Crystal; Symmetry; Case; Method; Remark; Result
N(CH3)3 transfer from adsorbed Al(N(CH3)3) to the Al-terminated RuAl(100) surface leaving an adsorbed Al atom; -; -; RPBE//rev-vdW-DF2; this method puts whole depositions too far uphill; ΔE of reaction with adsorbates at infinite separation -0.13 eV
an isolated pair of neutral Ni and Mo atoms; -; lowest electronic state found, head-on collision, by centre-of-mass energy; scalar-relativistic LDA; not checked against measurements; "classical turning point at 1 eV 1.597 Å; classical turning point at 3 eV 1.535 Å; classical turning point at 10 eV 1.404 Å; classical turning point at 30 eV 1.231 Å; classical turning point at 100 eV 1.008 Å; classical turning point at 300 eV 0.801 Å"
4H-SiC; P63mc; Ga on C's site, 4H polytype, hexagonal (h) C site, charge +1, 2 unpaired electrons, no free-carrier scattering, 1e20 defects/cm³, 300 K, relaxation-time approximation; r2SCAN + T-matrix and Boltzmann transport; "this method missed its lab check on dopants that give free carriers; the defect's scattering is probably a little low; leaves out scattering by the defect's spin or reorientation"; "frequency below which phonons carry 50% of the heat 2.1 THz; phonon mean free path (MFP) at which cumulative κ reaches 50% of the total 1500 nm"
wurtzite GaN(0001) film sandwiched between two Ta(110) electrodes under short-circuit boundary conditions; -; 8 cation planes thick, bcc Ta strained to fit the film, single domain, at the interface that the polarization points toward; r2SCAN+rVV10; "not checked against measurements; an interface reacted; the film reconstructed here"; "out-of-plane separation Δz between the film's outermost cations and the electrode's terminating plane 2.65 Å; interface-plane rumpling on the electrode side 0.71 Å; Q_Bader/A of the electrode's nearer half 11.01 e/nm²; average Bader charge per N atom in the film's outermost N layer -1.60 e; maximum height of the film's N atoms above its outermost cation plane 2.85 Å"